Calculated properties

Sr6ScGa(BO3)6 (space group R-3)
functional: DFT-r2SCAN
bulk modulus B_0: 97 GPa

Mg4Nb2O9 (space group P-3c1)
functional: r²SCAN+rVV10
bulk modulus B_0: 164 GPa